compound; case; method; remark; quadrupole coupling C_Q of ²H [MHz]; field-gradient asymmetry η
amorphous InGaZnO4 (cooled at 3 K/ps); "H atom (of a hydroxyl; nearest O at 0.967 and 2.33 Å; its O has Ga at 1.91 Å (which has 5 O), In at 2.31 Å (3 O)) at interstitial H (charge -1; as a hydroxyl; nearest metals Ga at 2.4 Å, In at 2.6 Å, Ga at 2.7 Å, Ga at 2.9 Å and Zn at 3.1 Å)"; HSE06 on r2SCAN geometries; "such values missed their lab check, which had only other elements; a learned potential made the glass; metals trap two of the electrons, and in HSE06 such forms are almost never as stable as charge +1"; 0.300; 0.07